{"compound": "initially clean anatase TiO₂(001) after adsorption of 7.0 HF/nm²", "system": "1.28 nm^2 surface supercell", "method": "r2SCAN+rVV10", "remark": "a rebuilt layer, which a real surface needn't reach; from a provisional projection; the starting surface has a lower form", "ICOHP_avg,before of retained Ti–O back bonds for surface Ti that ends up bonded to 1 added F [eV]": -4.40, "bond-averaged ICOHP for intact back bonds from surface Ti with 1 added F to neighboring O, after modification [eV]": -4.68}
{"compound": "initially bare (1-102) surface of α-Al₂O₃ after O → 2 Cl exchange at 6.6 O sites per nm²", "system": "1.22 nm^2 surface supercell", "method": "r2SCAN+rVV10", "remark": "a rebuilt layer, which a real surface needn't reach; from a provisional projection", "ICOHP_avg,before of retained Al–O back bonds for surface Al that ends up bonded to 1 added Cl [eV]": -4.77, "bond-averaged ICOHP for intact back bonds from surface Al with 1 added Cl to neighboring O, after modification [eV]": -4.85}
{"compound": "initially clean monoclinic WO₃(001) with 2.8 O per nm² each replaced by 2 F", "system": "1.08 nm^2 surface supercell", "method": "r2SCAN+rVV10", "remark": "from a provisional projection", "ICOHP_avg,before of retained W–O back bonds for surface W that ends up bonded to 1 added F [eV]": -6.81, "bond-averaged ICOHP for intact back bonds from surface W with 1 added F to neighboring O, after modification [eV]": -7.00}
{"compound": "initially bare tetragonal SrTiO3(001), SrO-ended, after replacing 2.5 O per nm² by S", "system": "1.21 nm^2 surface supercell", "method": "r2SCAN+rVV10", "remark": "from a provisional projection", "ICOHP_avg,before of retained Ti–O back bonds for surface Ti that ends up bonded to 1 added S [eV]": -4.44, "bond-averaged ICOHP for intact back bonds from surface Ti with 1 added S to neighboring O, after modification [eV]": -4.94}